Calculated properties

Q: What does r2SCAN give for VSnSe2 in P6_3/mmc, no. 194?
A: The N(EF) with SOC is 0.42 per eV per atom.

Q: What does r2SCAN give for Sn2CoY2 in C2/m, no. 12?
A: The N(EF) with SOC is 0.42 per eV per atom.

Q: What does r2SCAN give for In2Ir2NiFeTi2 in P-4m2, no. 115?
A: The N(EF) with SOC is 0.51 per eV per atom.

Q: What does r2SCAN give for SnZn5Y2 in Cmcm, no. 63?
A: The N(EF) with SOC is 0.34 per eV per atom.

Q: What does r2SCAN give for ZnAuPtMn in I-4m2, no. 119?
A: The N(EF) with SOC is 0.24 per eV per atom.

Q: What does r2SCAN give for TaV2Rh in Ama2?
A: The N(EF) with SOC is 0.52 per eV per atom and the cohesive energy with SOC is 5.84 eV atom⁻¹.

Task: estimate the r2SCAN result for SnPt3Ca2 in R-3m, no. 166.
Answer: N(EF) with SOC 0.49 per eV per atom

Task: estimate the r2SCAN result for Ir2RuYB in P4/mmm, no. 123.
Answer: N(EF) with SOC 0.32 per eV per atom and cohesive energy with SOC 6.44 eV atom⁻¹

Q: What does r2SCAN give for RhNi2Sb6 in P-31m, no. 162?
A: The N(EF) with SOC is 0.28 per eV per atom.

Q: What does r2SCAN give for BaMgAu2 in R-3m?
A: The N(EF) with SOC is 0.52 per eV per atom.

Q: What does r2SCAN give for PtNiLa in P-6m2, no. 187?
A: The N(EF) with SOC is 0.58 per eV per atom and the cohesive energy with SOC is 5.30 eV atom⁻¹.

Task: estimate the r2SCAN result for Ga12Zn6Pt in R-3, no. 148.
Answer: N(EF) with SOC 0.33 per eV per atom